Simulation summary

Calculations on CF₂O adsorbed on the Cu(111) surface with optB88-vdW//rev-vdW-DF2 (remark: the same calculation in rev-vdW-DF2 missed its lab check on binding energies) yield a ΔG_ads (harmonic approximation, 200 °C, 10 Pa) of 0.84 eV, a ΔG_ads (harmonic approximation, 300 °C, 10 Pa) of 1.04 eV and a ΔG_ads (harmonic approximation, 400 °C, 10 Pa) of 1.25 eV.

Calculations on SiF₂ adsorbed on the Ru(0001) surface with r²SCAN+rVV10//rev-vdW-DF2 (remark: the same calculation in rev-vdW-DF2 missed its lab check on binding energies) yield a ΔG_ads (harmonic approximation, 200 °C, 10 Pa) of -2.03 eV, a ΔG_ads (harmonic approximation, 300 °C, 10 Pa) of -1.78 eV and a ΔG_ads (harmonic approximation, 400 °C, 10 Pa) of -1.53 eV.

Calculations on SiO adsorbed on the Mo(111) surface with optB88-vdW//rev-vdW-DF2 (remark: the same calculation in rev-vdW-DF2 missed its lab check on binding energies) yield a ΔG_ads (harmonic approximation, 200 °C, 10 Pa) of -2.74 eV, a ΔG_ads (harmonic approximation, 300 °C, 10 Pa) of -2.50 eV and a ΔG_ads (harmonic approximation, 400 °C, 10 Pa) of -2.25 eV.

With r²SCAN+rVV10//rev-vdW-DF2, we obtain for CH2CHCHCH2 adsorbed on Ir(211) (remark: the same calculation in rev-vdW-DF2 missed its lab check on binding energies) a ΔG_ads (harmonic approximation, 200 °C, 10 Pa) of -2.43 eV, a ΔG_ads (harmonic approximation, 300 °C, 10 Pa) of -2.14 eV and a ΔG_ads (harmonic approximation, 400 °C, 10 Pa) of -1.86 eV.

Calculations on CpH adsorbed on Al-terminated Al3Ti(110) with optB88-vdW//rev-vdW-DF2 (remark: the same calculation in rev-vdW-DF2 missed its lab check on binding energies) yield a ΔG_ads (harmonic approximation, 200 °C, 10 Pa) of 0.43 eV, a ΔG_ads (harmonic approximation, 300 °C, 10 Pa) of 0.69 eV and a ΔG_ads (harmonic approximation, 400 °C, 10 Pa) of 0.95 eV.

Calculations on Al(C2H5)2F adsorbed on Al/Co-terminated CoAl(110) with optB88-vdW//rev-vdW-DF2 (remark: the same calculation in rev-vdW-DF2 missed its lab check on binding energies; some starts fell apart, so it may be short-lived) yield a ΔG_ads (harmonic approximation, 200 °C, 10 Pa) of -0.32 eV, a ΔG_ads (harmonic approximation, 300 °C, 10 Pa) of -0.02 eV and a ΔG_ads (harmonic approximation, 400 °C, 10 Pa) of 0.28 eV.

Calculations on Rh(acac)3/Rh(211) (acac: acetylacetonate) with rev-vdW-DF2 (remark: this method missed its lab check on binding energies) yield a ΔG_ads (harmonic approximation, 200 °C, 10 Pa) of -1.19 eV, a ΔG_ads (harmonic approximation, 300 °C, 10 Pa) of -0.84 eV and a ΔG_ads (harmonic approximation, 400 °C, 10 Pa) of -0.50 eV.

Calculations on Al(C2H5)2F adsorbed on Al-terminated Al3Ta(110) with optB88-vdW//rev-vdW-DF2 (remark: the same calculation in rev-vdW-DF2 missed its lab check on binding energies) yield a ΔG_ads (harmonic approximation, 200 °C, 10 Pa) of -0.30 eV, a ΔG_ads (harmonic approximation, 300 °C, 10 Pa) of -0.01 eV and a ΔG_ads (harmonic approximation, 400 °C, 10 Pa) of 0.29 eV.